* the reaction AlH3(N(CH3)3)* → AlH2(N(CH3)3)* + H* on Ru(0001) precovered with 9.8 O per nm², 1.02 nm² cell: r2SCAN+rVV10//rev-vdW-DF2 (remark: the same calculation in rev-vdW-DF2 missed its lab check on clean surfaces' barriers; the layer rearranges into a higher form than its reference, and a lower one may exist) difference in gas-referenced transition-state energy between the covered and clean surfaces (covered − clean) 1.13 eV
* the reaction Rh(CH2CHCHCH2)(Cp)* + H* → Rh(CH2CHCHCH2)* + CpH* on Rh(111) precovered with 12.7 H per nm², 1.57 nm² cell: rev-vdW-DF2 (remark: this method missed its lab check on clean surfaces' barriers; the clean surface's value is doubtful; the barrier may be too low, as DFT didn't follow the whole path; the clean surface's cell may differ in width) difference in gas-referenced transition-state energy between the covered and clean surfaces (covered − clean) 0.21 eV
* the reaction Ir(C2H4)2(Cp)* → Ir(C2H4)(Cp)* + C2H4* on Ir(211) precovered with 4.4 CO per nm², 1.82 nm² cell: rev-vdW-DF2 (remark: this method missed its lab check on clean surfaces' barriers; the barrier may be far too high, as the path may not begin at the reactant's lowest pose; the clean surface was searched harder than the layer; the clean surface's cell may differ in width; the clean surface's value is doubtful) difference in gas-referenced transition-state energy between the covered and clean surfaces (covered − clean) 1.90 eV
* reaction MoO2(acac)2* + O* → MoO2(acac)* + CH3C(O)2CHC(CH3)O* on Mo(321) precovered with 7.8 O per nm², 1.67 nm² cell, acac: acetylacetonate: r2SCAN+rVV10//rev-vdW-DF2 (remark: the same calculation in rev-vdW-DF2 missed its lab check on clean surfaces' barriers; the clean surface was searched harder than the layer; only an estimate, as no saddle converged; it binds differently on the clean surface; the clean surface's cell may differ in width; the clean surface's value is doubtful) difference in gas-referenced transition-state energy between the covered and clean surfaces (covered − clean) 4.55 eV